Sc2V2Ge2C in I4/mmm
functional: r2SCAN meta-GGA
modulus of rigidity (G): 82.6 GPa
Young's modulus E: 202 GPa
negative ratio of transverse to axial strain: 0.22
density: 5.24 g/cc
hydrostatic bulk modulus: 121 GPa
A^U: 0.45

Sc3NiCu2Zn3 in P-62m
functional: r2SCAN meta-GGA
modulus of rigidity (G): 32.1 GPa
Young's modulus E: 87.2 GPa
negative ratio of transverse to axial strain: 0.36
density: 6.01 g/cc
hydrostatic bulk modulus: 103 GPa
A^U: 1.9

PdTi2S6 in P-1
functional: r2SCAN+rVV10
modulus of rigidity (G): 24.9 GPa
Young's modulus E: 61.4 GPa
negative ratio of transverse to axial strain: 0.24
density: 3.77 g/cc
hydrostatic bulk modulus: 26.8 GPa
A^U: 4.4

YHf5N6 in C2/m
functional: r2SCAN meta-GGA
modulus of rigidity (G): 166 GPa
Young's modulus E: 410 GPa
negative ratio of transverse to axial strain: 0.24
density: 12.3 g/cc
hydrostatic bulk modulus: 261 GPa
A^U: 0.30

CsTm(SeO3)Cl2 in P21/c
functional: r2SCAN meta-GGA
modulus of rigidity (G): 13.7 GPa
Young's modulus E: 35.3 GPa
negative ratio of transverse to axial strain: 0.29
density: 4.20 g/cc
hydrostatic bulk modulus: 21.0 GPa
A^U: 5.7

Pd4AgAu3 in P2/m
functional: r2SCAN meta-GGA
modulus of rigidity (G): 43.4 GPa
Young's modulus E: 119 GPa
negative ratio of transverse to axial strain: 0.38
density: 14.5 g/cc
hydrostatic bulk modulus: 161 GPa
A^U: 1.1

MgNbRh2 in I4/mmm
functional: r2SCAN meta-GGA
modulus of rigidity (G): 73.5 GPa
Young's modulus E: 196 GPa
negative ratio of transverse to axial strain: 0.33
density: 8.77 g/cc
hydrostatic bulk modulus: 192 GPa
A^U: 0.61

CsBi2CuS4 in Cmc21
functional: r2SCAN+rVV10
modulus of rigidity (G): 19.6 GPa
Young's modulus E: 48.6 GPa
negative ratio of transverse to axial strain: 0.24
density: 5.96 g/cc
hydrostatic bulk modulus: 27.4 GPa
A^U: 1.2